Simulation summary

We ran r2SCAN+rVV10 on KLaSi(CN2)4 [#18] and found that its total magnetic moment per atom is 0.00 μ_B/atom.